DFT results

## AuPtTi in P4/nmm, No. 129
DFT (r2SCAN) results
magnetization M: 0.0 μB per atom